Calculated properties

We ran PBEsol on NdMn2Si2 (I4/mmm) (+2% [001] uniaxial strain, lateral dimensions fixed) and found that its computed bandgap energy is 0.00 eV. When WReSe2Te2 (P3m1) is calculated with PBE+D3(BJ), the computed bandgap energy is 0.00 eV.